According to HISS, near-interface N_O in an a-Al₂O₃/a-InGaZnO₄ stack (at a depth of 0.2 Å in amorphous InGaZnO₄ from interface 1) (remark: one site in one model; the glass itself may hold the carrier; includes a wider rearrangement of the stack; an unsure charge correction; its depth differs with its charge; the same calculation in HSE06 missed its lab check) has a transition level above valence band of amorphous InGaZnO4 (+7/+5) of 0.67 eV.

At the harmonic transition-state theory on optB88-vdW//rev-vdW-DF2 level, the reaction Ru(acac)3* → Ru(acac)2* + acac* on Ru(10-15) precovered with 5.9 CO per nm² (1.69 nm² cell, acac: acetylacetonate) (remark: the same calculation in rev-vdW-DF2 missed its lab check on clean surfaces' barriers; may be too fast, as any rise to the separated fragments isn't counted) shows a log10 of the forward rate constant in s⁻¹ (200 °C) of 11.1, a log10 of the forward rate constant in s⁻¹ (300 °C) of 11.5 and a log10 of the forward rate constant in s⁻¹ (400 °C) of 11.8.

At the HSE06 on r²SCAN geometries level, an O atom (neighbours Ga at 1.88 Å (which has 5 O), In at 2.06 Å (6 O), In at 2.17 Å (6 O); 3.12 Å from the defect) at an O vacancy (charge 0; the missing O was bonded to 3 Ga; nearest metals Ga at 1.5 Å, Ga at 1.5 Å, Ga at 2.4 Å, Ga at 3.0 Å and Ga at 3.0 Å) in amorphous InGaO_x (In/Ga = 1/2) (remark: such values missed their lab check; a learned potential made the glass) shows a quadrupole coupling C_Q of ¹⁷O of 3.55 MHz and a field-gradient asymmetry η of 0.40.

At the r²SCAN+rVV10 level, zinc and zirconium co-doped AlN, hexagonal BN-like polymorph with planarity enforced, 16.7% and 16.7% of cation sites respectively (on a wurtzite-phase (0001) template at -3% epitaxial strain, single quasirandom Al₃₂Zn₈Zr₈N₄₈ supercell) (remark: not checked against measurements) shows an energy relative to the wurtzite film of 509.2 meV per formula unit.

At the HSE06 on r²SCAN geometries level, a Ga atom (bonded to 4 O; 2.85 Å from the defect) at interstitial H (charge +1; as a hydroxyl; nearest metals Ga at 2.3 Å, Ga at 2.6 Å, Ga at 2.8 Å, Ga at 2.8 Å and Ga at 2.8 Å) in amorphous InGaO_x (In/Ga = 1/5) (remark: such values missed their lab check; a learned potential made the glass) shows a quadrupole coupling C_Q of ⁷¹Ga of -12.6 MHz.

According to RPBE//r²SCAN+rVV10, the reaction OH* + NH3 → NH2* + H2O (surface group's replacement) on hydroxylated (111) surface of bixbyite-type In₂O₃, bearing 3.4 bridging OH groups per square nanometre (1.78 nm² slab cell) (remark: not checked against measurements; the barrier may be largely the molecule's release from another site) has an activation barrier (from the adsorbed state) of 0.98 eV, a transition-state energy (relative to the separated reactants) of 0.47 eV, a reverse barrier (from the adsorbed products) of 0.56 eV and an overall barrier (largest rise from any state to a later one, desorption included) of 0.98 eV.

At the r²SCAN + dilute-defect thermodynamics level, Al6Re [Cmcm] (0.2 at.% excess Al) (remark: this method missed its lab check on diffusion in compounds) shows an effective activation energy at 300 °C of diffusion by the Al vacancy, formation plus migration (along a) of 2.24 eV and an effective activation energy at 300 °C of diffusion by the Al interstitial, formation plus migration (along a) of 1.76 eV.

At the rev-vdW-DF2 level, the NHNH adsorbate on Rh(100) shows a shortest bond from adsorbate N to surface Rh of 2.06 Å, a N-H bond length within the adsorbate of 1.03 Å and a N-N bond length within the adsorbate of 1.41 Å.

At the r²SCAN+rVV10//rev-vdW-DF2 level, HCO adsorbed on CO-precovered Ir(111) with 7.8 CO per nm² (simulation cell of 1.03 nm² in the surface plane) (remark: the same calculation in rev-vdW-DF2 missed its lab check on clean surfaces; the layer rearranges into a higher form than its reference, and a lower one may exist) shows a formation energy (against CH4(g), H2O(g) and H2(g)) of 1.49 eV and a change in adsorption energy from the clean surface (positive if weaker) of 0.30 eV.

According to PBEsol on HSE06 geometries, the (Bi(Si) + S(Si)) complex in diamond cubic Si [Fd-3m] (charge 0, spin 1/2, about Cs symmetry, nucleus: Si with 4 Si at 2.35 to 2.37 Å, 3.73 Å from the atom with the most spin, mean of 2 alike) (remark: probably depends on the cell's size) has a net spin on the atom (in its Voronoi cell) of 0.014 electrons.

At the r²SCAN level, the (Be(Al) + V(As)) complex in cubic AlAs (charge -1, Cs symmetry, local vibrational mode: the highest of 3) shows a share of the mode's kinetic energy (on the defect's Be) of 0.92, a share of the mode's kinetic energy (on an As 2.22 Å from the defect's Be) of 0.04 and an angle of the motion from a ⟨111⟩ direction (for the defect's Be) of 19 degrees.

According to r²SCAN, interstitial W in ZrSiO4 [I41/amd] (in the lowest form on its migration path) (remark: not checked against measurements) has a relaxation volume (charge +2, Fermi level at the valence band top) of 14.1 Å³ and a relaxation volume (charge +2, Fermi level at the conduction band bottom) of 22.9 Å³.